Calculated properties

| Crystal | Symmetry | Method | Theoretical electronic band gap [eV] |
|---|---|---|---|
| CsPbIO6 | P312 | HSE06 | 3.13 |